Calculated properties

| Formula | Symmetry | System | Functional | Result | measured |
|---|---|---|---|---|---|
| La1 Nd1 O3 | P3m1 | - | SevenNet-0+D3(BJ) (machine-learned potential) | shear modulus (Hill average) 35.23 GPa; Young's modulus (Hill average) 96.12 GPa; elastic constant C11 190.5 GPa; elastic constant C12 124.6 GPa; elastic constant C13 83.95 GPa; elastic constant C33 134.6 GPa | - |
| Co1 Cu1 Mn1 Pb1 | F-43m | - | MACE-MPA-0 (machine-learned potential) | shear modulus (Hill average) 23.83 GPa; Young's modulus (Hill average) 67.13 GPa; elastic constant C11 131.4 GPa; elastic constant C12 117.7 GPa; elastic constant C44 51.08 GPa; Poisson's ratio (Hill average) 0.408 | - |
| Al2 As5 Ga4 P1 | Cm | - | GFN1-xTB (tight binding) | shear modulus (Hill average) 30.19 GPa; Young's modulus (Hill average) 77.17 GPa | - |
| La2 Pb1 S6 Sn1 | P21/c | - | PET-OMat-S (machine-learned potential) | shear modulus (Hill average) 18.35 GPa; Young's modulus (Hill average) 49.24 GPa | - |
| Pt1 Si2 Ti1 | P4/mmm | fixed TiNiSi2 cell | MACE-MPA-0 (machine-learned potential) | shear modulus (Hill average) 75.58 GPa; Young's modulus (Hill average) 212.6 GPa; elastic constant C11 429.4 GPa; elastic constant C12 365.8 GPa; elastic constant C13 335.4 GPa; elastic constant C33 471.1 GPa | - |
| Al5 B3 N8 | Pm | - | SevenNet-0 (machine-learned potential) | shear modulus (Hill average) 105.6 GPa; Young's modulus (Hill average) 276.1 GPa; Poisson's ratio (Hill average) 0.307; Vickers hardness (empirical estimate) 15.95 GPa; longitudinal speed of sound in a polycrystal 10.74 km/s; transverse speed of sound in a polycrystal 5.665 km/s | - |
| Ir1 K2 Mo1 O6 | P4/mmm | - | PET-OMat-S (machine-learned potential) | shear modulus (Hill average) 96.19 GPa; Young's modulus (Hill average) 240.9 GPa; elastic constant C11 303.9 GPa; elastic constant C12 108.7 GPa; elastic constant C13 67.19 GPa; elastic constant C33 366.8 GPa | - |
| C1 Si1 | P3m1 | - | PET-MAD-S 1.6 (machine-learned potential) | shear modulus (Hill average) 164.6 GPa; Young's modulus (Hill average) 387.1 GPa; elastic constant C11 459.8 GPa; elastic constant C12 101.8 GPa; elastic constant C13 37.31 GPa; elastic constant C33 520.9 GPa | C1 Si1 (α, P63mc): shear modulus = 191 GPa (ceramic, extrapolated to zero porosity), Young's modulus = 410 GPa (ceramic) |